[r2SCAN+rVV10] Li6WN4 (P42/nmc): magnetic moment = 0.00 μ_B/atom